Q: What does DFT-r2SCAN give for hexagonal RbCsSc2Se4 (P-6m2) (on the lattice of RbCsSc2S4)?
A: The mean distance to the nearest neighbour is 2.825 Å and the mean distance from the Se site to its 3 nearest neighbours is 2.671 Å.